Simulation summary

## cassiterite (SnO₂), Al incorporated on the Sn sublattice next to Al incorporated on the Sn sublattice (Al_Sn–Al_Sn), charge 0, spin 1, about C1 symmetry, nucleus: Sn with 6 O at 2.02 to 2.26 Å, 4.86 Å from the atom with the most spin
DD-PBE0 on HSE06 geometries results
remark: the isotropic part lacks core polarization
isotropic ¹¹⁹Sn hyperfine coupling a: 50.9 MHz
axial ¹¹⁹Sn hyperfine coupling b (A∥ = a + 2b): 2.52 MHz